Calculated properties

Compound & Functional & Remark & Result \\
\hline
amorphous B50Si50 oxide & r2SCAN with HSE06's shift & a learned potential made the glass & calculated Tauc gap 8.16 eV; refractive index at 633 nm 1.462 \\
amorphous B47N47H6 at 2.280 g/cm³ & r2SCAN with HSE06's shift & a learned potential made the glass; this method failed a lab check: refractive index & refractive index at 633 nm 2.036 \\
a-Se-Ge-Si (33 at.% Ge and 17 at.% Si, balance Se) & r2SCAN with HSE06's shift & a learned potential made the glass; this method failed a lab check: Tauc gap, between like materials & calculated Tauc gap 1.30 eV \\
a-SiC$_{13.286}$ (ρ = 3.223 g/cm³) & r2SCAN+rVV10 & a learned potential made the glass & Young's modulus 661 GPa; mean coordination 3.84; mean bond length 1.587 Å; formation energy 0.607 eV/atom; pressure 11 GPa \\
amorphous Ge8Se59Te33 & r2SCAN+rVV10 & a learned potential made the glass & density 4.834 g/cm³; Young's modulus 15.9 GPa; mean coordination 2.24; mean bond length 2.520 Å; formation energy 0.0274 eV/atom \\
a-Ge$_{3}$S$_{7}$ & HSE & a learned potential made the glass & calculated gap without tail states 3.21 eV \\
a-Se-S-Ga-Si (28 at.% S, 25 at.% Ga and 15 at.% Si, balance Se) & r²SCAN & a learned potential made the glass & static dielectric constant 8.90 \\
a-S-Si-Ag (25 at.% Si and 18 at.% Ag, balance S) & r²SCAN & a learned potential made the glass & static dielectric constant 9.13 \\
amorphous silicon aluminum calcium oxide (Si$_{0.59}$Al$_{0.27}$Ca$_{0.14}$O$_{1.725}$) & r²SCAN & a learned potential made the glass & static dielectric constant 5.98 \\
a-S-Si-Ag (20 at.% Si and 18 at.% Ag, balance S) & r2SCAN with HSE06's shift & a learned potential made the glass; this method failed a lab check: Tauc gap, between like materials & calculated Tauc gap 2.46 eV \\
a-SiC$_{19}$ (ρ = 2.289 g/cm³) & r2SCAN+rVV10 & a learned potential made the glass & Young's modulus 247 GPa; mean coordination 3.11; mean bond length 1.484 Å; formation energy 0.589 eV/atom; pressure 3.0 GPa \\
a-Se-Ge (23 at.% Ge, balance Se) & r²SCAN & a learned potential made the glass & static dielectric constant 8.05 \\
a-Se-Ge-As-Sb (28 at.% Ge, 22 at.% As and 5 at.% Sb, balance Se) & r2SCAN with HSE06's shift & a learned potential made the glass; this method failed a lab check: Tauc gap, between like materials & calculated Tauc gap 1.10 eV \\
Ni-Si-B amorphous alloy (20 at.% Si and 17 at.% B, balance Ni) & r²SCAN & a learned potential made the glass & density 7.349 g/cm³; mean coordination 11.4; mean bond length 2.392 Å; formation energy -0.296 eV/atom \\
amorphous silicon boron aluminum oxide (Si$_{0.63}$B$_{0.23}$Al$_{0.14}$O$_{1.815}$) & r2SCAN+rVV10 & a learned potential made the glass & density 2.244 g/cm³; Young's modulus 59.4 GPa; mean coordination of the cations 3.76; mean bond length 1.589 Å; formation energy -2.89 eV/atom \\
amorphous Ge18Te50S32 & r2SCAN+rVV10 & a learned potential made the glass & density 4.486 g/cm³; Young's modulus 19.6 GPa; mean coordination 2.45; mean bond length 2.499 Å; formation energy -0.0772 eV/atom \\
amorphous silicon lanthanum oxide (Si$_{0.7}$La$_{0.3}$O$_{1.85}$) & r²SCAN & a learned potential made the glass & static dielectric constant 9.55 \\
amorphous Ge20Si5S45Te30 & r2SCAN with HSE06's shift & a learned potential made the glass; this method failed a lab check: Tauc gap, between like materials & calculated Tauc gap 1.12 eV \\
a-Se-Te-Ge-Sb (29 at.% Te, 20 at.% Ge and 5 at.% Sb, balance Se) & r2SCAN+rVV10 & a learned potential made the glass & density 4.772 g/cm³; Young's modulus 16.5 GPa; mean coordination 2.50; mean bond length 2.517 Å; formation energy -0.0994 eV/atom \\
a-Se-Ge (44 at.% Ge, balance Se) & r2SCAN with HSE06's shift & a learned potential made the glass; this method failed a lab check: Tauc gap, between like materials & calculated Tauc gap 1.14 eV \\
amorphous lanthanum silicon hafnium oxide (La$_{0.73}$Si$_{0.17}$Hf$_{0.1}$O$_{1.635}$) & r2SCAN with HSE06's shift & a learned potential made the glass & calculated Tauc gap 5.43 eV; refractive index at 633 nm 1.986 \\
amorphous silicon lanthanum oxide (Si$_{0.56}$La$_{0.44}$O$_{1.78}$) & a learned potential & - & density 4.240 g/cm³; number density 67.40 atoms/nm³; mean coordination of the cations 5.429 \\
a-Se-Ge-Te-P (30 at.% Ge, 18 at.% Te and 10 at.% P, balance Se) & r2SCAN with HSE06's shift & a learned potential made the glass; this method failed a lab check: Tauc gap, between like materials & calculated Tauc gap 0.842 eV \\
a-Ge-S-Sb-Sn (30 at.% S, 15 at.% Sb and 15 at.% Sn, balance Ge) & r2SCAN+rVV10 & a learned potential made the glass & density 4.888 g/cm³; Young's modulus 43.0 GPa; mean coordination 3.27; mean bond length 2.564 Å; formation energy -0.0739 eV/atom \\
a-S-Sb-Se-Te (40 at.% Sb, 10 at.% Se and 9 at.% Te, balance S) & r²SCAN & a learned potential made the glass & static dielectric constant 25.9 \\
amorphous C65B26N9 at 2.944 g/cm³ & r2SCAN+rVV10 & a learned potential made the glass & Young's modulus 527 GPa; mean coordination 3.69; mean bond length 1.546 Å; formation energy 0.327 eV/atom; pressure 12 GPa \\
amorphous Si95Zr5 oxide & r²SCAN & a learned potential made the glass & static dielectric constant 4.08 \\
amorphous aluminum silicon titanium oxide (Al$_{0.63}$Si$_{0.32}$Ti$_{0.05}$O$_{1.685}$) & r²SCAN & a learned potential made the glass & static dielectric constant 6.76 \\
a-Si$_{28.3}$B$_{12.7}$O$_{26}$N$_{33.1}$ & r²SCAN & a learned potential made the glass & static dielectric constant 5.72 \\
a-Sb-Se-Ge (33 at.% Se and 17 at.% Ge, balance Sb) & r2SCAN+rVV10 & a learned potential made the glass & density 5.499 g/cm³; Young's modulus 27.0 GPa; mean coordination 2.90; mean bond length 2.686 Å; formation energy -0.0269 eV/atom \\
a-La$_{15.4}$Si$_{13.4}$Ta$_{9.6}$O$_{37}$N$_{24.6}$ & r²SCAN & a learned potential made the glass & formation energy -2.463 eV/atom \\
a-Si$_{29.6}$Zr$_{7.9}$O$_{37.5}$N$_{25}$ & r2SCAN with HSE06's shift & a learned potential made the glass & calculated Tauc gap 3.99 eV; refractive index at 633 nm 1.875 \\